Computed values

Calculations on Rb2FeI4 (P21) with r²SCAN yield a mass per unit volume of 3.85 g/cm³ and an E$_{coh}$ of 2.75 eV atom⁻¹. With r2SCAN+rVV10, we obtain for Y$_{6}$PtI$_{10}$ (P$\bar{1}$) (spin polarization neglected) a mass per unit volume of 5.28 g/cm³ and an E$_{coh}$ of 4.24 eV atom⁻¹. With r²SCAN, we obtain for BaIr$_{2}$B$_{2}$C (I4/mmm) a mass per unit volume of 11.19 g/cm³, an energy above the lowest-energy combination of other phases of 297 meV atom⁻¹, an E$_{coh}$ of 6.25 eV atom⁻¹ and an electronic DOS g(E$_{F}$) of 0.63 per eV per atom. With PBE+U, we obtain for Cu$_{2}$MnF$_{6}$ (P2$_{1}$/c) a mass per unit volume of 4.30 g/cm³. With r²SCAN, we obtain for Li$_{2}$CuSb (F$\bar{4}$3m) a mass per unit volume of 5.30 g/cm³, an energy above the lowest-energy combination of other phases of 33 meV atom⁻¹ and an E$_{coh}$ of 2.87 eV atom⁻¹. Calculations on LiV$_{2}$O$_{5}$ (Cm) with r2SCAN+U yield a mass per unit volume of 3.23 g/cm³ and an energy above the lowest-energy combination of other phases of 66 meV atom⁻¹. Calculations on Na$_{7}$Mn$_{2}$Cl$_{8}$F$_{3}$ (Pmm2) with r2SCAN+U yield a mass per unit volume of 2.41 g/cm³ and an energy above the lowest-energy combination of other phases of 38 meV atom⁻¹. With r²SCAN, we obtain for BiIrSe (Pca2$_{1}$) a mass per unit volume of 12.47 g/cm³, an energy above the lowest-energy combination of other phases of 12 meV atom⁻¹ and an E$_{coh}$ of 4.29 eV atom⁻¹. As measured, BiIrSe (pyrite type, P213) has a density of 12.82 g/cm³ (298 K, ordered, X-ray density). With r²SCAN, we obtain for Ni$_{2}$CoTeO$_{6}$ (R$\bar{3}$) a mass per unit volume of 6.36 g/cm³ and an E$_{coh}$ of 4.50 eV atom⁻¹. Calculations on ZrF$_{4}$ (P2$_{1}$/c) with r²SCAN yield a mass per unit volume of 4.62 g/cm³, an energy above the lowest-energy combination of other phases of -1166 meV atom⁻¹ and an E$_{coh}$ of 5.89 eV atom⁻¹. As measured, ZrF4 (C2/c) has a density of 4.5 g/cm³ and a cohesive energy of 5.85 eV per atom (heats of formation). Calculations on Sr$_{2}$CoSbO$_{6}$ (P$\bar{1}$) with r2SCAN+U yield a mass per unit volume of 6.06 g/cm³ and an energy above the lowest-energy combination of other phases of -2 meV atom⁻¹. Calculations on Pd$_{3}$Tl$_{3}$S$_{2}$ (P$\bar{3}$m1) with r²SCAN yield a mass per unit volume of 7.40 g/cm³, an energy above the lowest-energy combination of other phases of 76 meV atom⁻¹, an E$_{coh}$ of 3.38 eV atom⁻¹ and an electronic DOS g(E$_{F}$) of 0.60 per eV per atom.